Compound & Space group & System & Method & Remark & Result \\
\hline
Pb2CdSSe2(0 1 0) slab & Imm2 & 8.9 Å film & HSE06 hybrid DFT & - & calculated minimum direct band gap 1.402 eV \\
Na3MgHP2O8 & P-1 & silicon dopant on a phosphorus site, 1 in 6 & r2SCAN meta-GGA & - & substitution energy E_sub 1.68 eV \\
TiNb2Sn & P42/mmc & neutral Sn-on-Nb antisite, 32-atom cell & DFT (PBEsol) & doubtful: the average over energy may be far from the value at the Fermi level itself, and can even change the other way & average DOS within approximately ±0.4 eV of the Fermi level 1.052 states/eV per atom \\
Pd7InSb2As2 & C2/m & neutral palladium vacancy (6-fold site), 48-atom cell & DFT (PBEsol) & - & average DOS within approximately ±0.4 eV of the Fermi level 0.353 states/eV per atom \\
Ag2Cu2Al & P3m1 & gold dopant on a copper site (site 4 of 4), 6.25% Au & r2SCAN meta-GGA & - & lattice parameter a 2.807 Å; c-axis lattice parameter 21.69 Å; mean distance between the dopant and its 12 nearest neighbours 2.761 Å; change in cell volume per atom 0.926 % \\
HfSnSe2Te2 & P-3m1 & neutral Sn-on-Hf antisite, 24-atom cell, from the pure elements & rVV10 & - & E_form 2.58 eV \\
Ru2AuAl3(1 1 0) slab & P4/mmm & 8.7 Å film & HSE06 hybrid DFT & doubtful: it includes the strain energy of another functional's geometry & surface formation energy 1.95 J/m² \\
WRh7 & Fm-3m & neutral interstitial boron, 32-atom cell & r2SCAN meta-GGA & - & average DOS within approximately ±0.4 eV of the Fermi level 1.023 states/eV per atom \\
ordered MoS0.25Te1.75 & P1 & neutral molybdenum vacancy (site 4 of 4), 24-atom cell & r2SCAN+rVV10 & - & average nearest-neighbor outward relaxation at the defect site -0.029 Å; maximum host-atom displacement 0.486 Å \\
SrS3 (strontium trisulfide) & Aea2 & (1 0 0) surface, 10.1 Å film & MS-B86bl & - & surface formation energy 0.20 J/m² \\
RbCdInIBr5 & P1 & - & MACE-MPA-0+D3(BJ) (machine-learned potential) & - & bulk modulus B_0 12 GPa \\
Hg2Zn4S3Se3 & P1 & cadmium dopant on a zinc site (site 2 of 4), 1 in 8 & PET-OMAD-S+D3(BJ) (machine-learned potential) & - & substitution energy E_sub 0.30 eV \\
CrAg3S4 & I-42m & - & DFT (PBEsol) & - & average DOS within approximately ±0.4 eV of the Fermi level 0.345 states/eV per atom; spin polarization ratio near the Fermi energy 67.54 %; maximum site-projected spin moment 1.074 Bohr magnetons \\
FeNi2(1 1 0) slab & I4/mmm & 8.7 Å film & r2SCAN+rVV10 & - & calculated band gap 0.00 eV \\
ordered PbS0.625Se0.375 & P-1 & neutral selenium on the lead site (site 4 of 4), 32-atom cell & HSE06 hybrid DFT & - & calculated widest gap in the density of states around E_F 0.731 eV; calculated highest occupied to lowest unoccupied eigenvalue gap 0.731 eV \\
Sc2ZrN3(10-10) slab & P-3m1 & 8.3 Å film & HSE06 hybrid DFT & - & work function 4.07 eV \\
TiAuAl2 & P4/mmm & Zr substituting for Ti, 25% Zr & PBEsol+DMFT & - & largest screened d-shell local moment in the paramagnetic phase 0.183 Bohr magnetons; largest instantaneous d-electron local moment 1.672 Bohr magnetons \\
Ba3ZrFe2O9 & P-3m1 & - & LDA+U & doubtful: the moment doesn't fit the electron count, so bands are partly filled on this k-mesh & maximum site-projected spin moment 3.881 Bohr magnetons \\
BaPd3Ga4 & P4/mmm & neutral barium vacancy, 32-atom cell & optB88-vdW & - & average DOS within approximately ±0.4 eV of the Fermi level 0.477 states/eV per atom \\
CaAuZn3(1 1 0) slab & Cmcm & 5.1 Å film & DFT-LDA & - & work function 3.47 eV \\
Zr2MoN3 & C2/m & - & HSE06 hybrid DFT & doubtful: it includes the strain energy of another functional's geometry & E_form -1.31 eV atom⁻¹ \\
AgInSe2O8 & C2/m & - & HSE06 hybrid DFT & - & calculated band gap 2.96 eV \\
Ga2AsSb & P21 & (100) surface, 11.4 Å film & BEEF-vdW & - & average DOS within approximately ±0.2 eV of the Fermi level 0.229 states/eV per atom \\
Ta8Nb(1 1 0) slab & I4/mmm & 7.0 Å film & HSE06 hybrid DFT & doubtful: it includes the strain energy of another functional's geometry & surface formation energy 2.66 J/m² \\
half-Heusler MgPdSb(1 1 0) slab & - & 11.1 Å film & SevenNet-l3i5 (machine-learned potential) & - & surface formation energy 0.68 J/m² \\
Pt3Cu2 & C2/m & - & DFT (PBEsol) & - & calculated band gap 0.00 eV \\
BaCdP2O7 (barium cadmium pyrophosphate) & P-1 & - & HISS & - & calculated widest gap in the density of states around E_F 6.715 eV; calculated highest occupied to lowest unoccupied eigenvalue gap 6.715 eV \\
Cu4Al7NiO16 & C2221 & middle pair & DFT (PBEsol) & - & average DOS within approximately ±0.4 eV of the Fermi level 0.482 states/eV per atom; spin polarization ratio near the Fermi energy -61.41 %; total spin magnetic moment of the cell 5.997 Bohr magnetons; maximum site-projected spin moment 0.547 Bohr magnetons \\
HgIn4P4S & R3m & Sb substituting for S, 1 in 4 & PET-OMat-S (machine-learned potential) & - & substitution energy E_sub 1.52 eV \\
Sr2Ca2In2N(1 1 0) slab & I4_1/amd & 9.1 Å film & HSE06 hybrid DFT & - & average DOS within approximately ±0.2 eV of the Fermi level 0.254 states/eV per atom \\
HfCoNiGa(1 1 0) slab & F-43m & 4.2 Å film & r2SCAN meta-GGA & - & mean distance to the closest neighbouring atom 2.476 Å; slab thickness between the outermost nuclei 2.315 Å; shortest interatomic distance d_min 2.460 Å \\
chalcopyrite MgSiAs2 & I-42d & Co substituting for Si, 1 in 10 & N12 & doubtful & substitution energy E_sub 1.77 eV \\